First-principles data

RPBE run on hcp Sc (space group P63/mmc, no. 194) (remark: doubtful) finished: D(E) averaged from about 0.2 eV below to about 0.2 eV above E_F = 2.002 states/eV per atom, Fermi velocity averaged over the Fermi surface = 2.281 10⁵ m/s
rev-vdW-DF2 run on GeSi7 (space group R3), -1.5% biaxial strain in the (0001) plane (remark: doubtful) finished: D(E) averaged from about 0.2 eV below to about 0.2 eV above E_F = 0.112 states/eV per atom